Formula & Case & Functional & Remark & Result \\
\hline
surface of dried amorphous SiO$_2$, with exposed Si atoms under strain and 1.4 free OH per square nanometre & O atom (bonded to H and S; donating an H bond to O) of intact adsorbed MeSO3H, adsorbed at an areal density of 0.69/nm² & r²SCAN ΔSCF on r²SCAN+rVV10 geometries & not checked against measurements; one small patch, and a learned potential made the glass; the surface is metastable, as it has a lower form; at best metastable, as a reacted form is lower & core-level O 1s binding-energy shift (relative to O bonded to H and S in gaseous MeSO3H) 0.09 eV; initial-state part of the O 1s shift (relative to O bonded to H and S in gaseous MeSO3H) 1.13 eV; final-state (screening) part of the O 1s shift (relative to O bonded to H and S in gaseous MeSO3H) -1.04 eV \\
Si(110)–SiO$_2$ interface & O atom (bonded to 1 H at 0.99 Å and 2 Si at 1.74 to 1.88 Å; bonded to the added H; 1.0 Å into the amorphous SiO2 from the interface) at interstitial H (charge +1; 1.3 Å into the amorphous SiO2 from the interface) in a stack & r²SCAN ΔSCF on HSE06 geometries & atoms' shifts narrowly missed their lab check; one small model of the interface & ΔBE(O 1s) vs. the interior mean of defect-free amorphous SiO$_2$ 2.09 eV \\
Mo(110), with half a layer of O in threefold hollows (2×1) & O atom (in CO; bonded to C) of reacted tricarbonyl(1,3-cyclohexadiene)ruthenium (split into C8H8O2Ru (on Mo and O) and CO (on Mo)), coverage 0.89 per nm² & r²SCAN ΔSCF on r²SCAN+rVV10 geometries & not checked against measurements; other products may be lower & core-level O 1s binding-energy shift (relative to O bonded to C in gaseous Ru(chd)(CO)3, after adding the adsorbate-free surface's work function) -2.79 eV; initial-state part of the O 1s shift (relative to O bonded to C in gaseous Ru(chd)(CO)3, after adding the adsorbate-free surface's work function) 0.19 eV; final-state (screening) part of the O 1s shift (relative to O bonded to C in gaseous Ru(chd)(CO)3, after adding the adsorbate-free surface's work function) -2.98 eV \\
monoclinic HfO2(010) between Mo(110) electrodes & O atom (bonded to 4 Hf at 2.12 to 2.40 Å; 4.1 Å into the monoclinic HfO2(010) from the electrode's outer plane) in a stack & LAK ΔSCF on r²SCAN geometries & atoms' shifts narrowly missed their lab check; one small model of the interface; the shift's zero is unsure by a few tenths of an eV & O 1s binding energy shift relative to the average in monoclinic HfO$_2$(010) at 3 to 5.5 Å from the metal -0.06 eV \\